First-principles data

Task: estimate the RPBE//rev-vdW-DF2 result for the dissociation of adsorbed N2H4 into 2 adsorbed NH2 on Mo(321) at a Cp precoverage of 2.4 nm⁻² (lateral cell area: 1.67 nm²) (remark: the layer rearranges into a lower form than its reference; the layer has a lower arrangement that the search missed).
Answer: reverse barrier height, Eb,rev, from products at infinite separation on the surface 3.68 eV

Q: What does RPBE//rev-vdW-DF2 give for H2O2(ad) → OOH(ad) + H(ad) on Cp/Ir(111) (Cp precoverage 1.9 × 10¹⁴ cm⁻²) (lateral cell area: 1.61 nm²) (remark: an adsorbed state may be short-lived; the layer has a lower arrangement that the search missed)?
A: The reverse barrier height, Eb,rev, from products at infinite separation on the surface is 0.62 eV.

Q: What does optB88-vdW//rev-vdW-DF2 give for the reaction Si3H8* → SiH3SiH2* + SiH3* on Ru/Si-terminated CsCl-type RuSi(110) precovered with 14.4 Si per nm² (lateral cell area: 0.97 nm²) (remark: the same calculation in rev-vdW-DF2 missed its lab check on clean surfaces' barriers; the surface itself rearranges)?
A: The reverse barrier height, Eb,rev, from products at infinite separation on the surface is 1.89 eV.

Task: estimate the RPBE//rev-vdW-DF2 result for the transfer of one chlorine atom from SiH3Cl* to the surface, leaving SiH3*, on CoSi(100) (Co/Si-terminated, 3.4 preadsorbed CO/nm²) (lateral cell area: 1.17 nm²) (remark: the barrier may be too high, as the path starts above the reactants' lowest state).
Answer: reverse barrier height, Eb,rev, from products at infinite separation on the surface 0.63 eV and Ea,app (from the gas-phase reactant) -0.22 eV

Q: What does rev-vdW-DF2 give for the reaction HCOOH* → HCO* + OH* on Ru(0001) precovered with 3.1 Me-amd per nm² (1.59 nm² cell, Me-amd: N,N'-dimethylacetamidinate) (remark: this method missed its lab check on clean surfaces' barriers; an adsorbed state may be short-lived)?
A: The reverse barrier height, Eb,rev, from products at infinite separation on the surface is 1.07 eV.

Q: What does r²SCAN+rVV10//rev-vdW-DF2 give for the reaction Si2H6* → SiH3SiH2* + H* on Rh(111) precovered with 2.5 Me-amd per nm² (1.57 nm² cell, Me-amd: N,N'-dimethylacetamidinate) (remark: the same calculation in rev-vdW-DF2 missed its lab check on clean surfaces' barriers; an adsorbate has partly split; the saddle has no imaginary mode on a rigid slab; the saddle is mainly another motion than the bond's breaking; the slab's lower magnetic state isn't used; further bonds break past the saddle)?
A: The reverse barrier height, Eb,rev, from products at infinite separation on the surface is 5.29 eV.

Task: estimate the RPBE//rev-vdW-DF2 result for SiH2I2(ads) → SiH2I(ads) + I(ads) on MoSi2(112) (tetragonal, Si termination, Mo precoverage 19.4 nm⁻²) (lateral cell area: 1.24 nm²) (remark: the surface itself rearranges; the layer rearranges into a lower form than its reference; an adsorbed state may be short-lived; the path may rise further; only an estimate, as no saddle converged; a reactant or product has no intact minimum; further bonds break past the saddle).
Answer: reverse barrier height, Eb,rev, from products at infinite separation on the surface 3.75 eV

Q: What does rev-vdW-DF2 give for the decomposition of CH2C* to CHC* + H* over aluminum-terminated Al3Ti(110) with preadsorbed carbon (10.7 atoms/nm²) (lateral cell area: 1.4 nm²) (remark: this method missed its lab check on clean surfaces' barriers; the surface itself rearranges; the layer rearranges into a higher form than its reference, and a lower one may exist; the layer rearranges into a lower form than its reference; the layer has a lower arrangement that the search missed; counts from the reactant's rearranged layer; may include a further rebuilding of the surface)?
A: The reverse barrier height, Eb,rev, from products at infinite separation on the surface is 0.85 eV.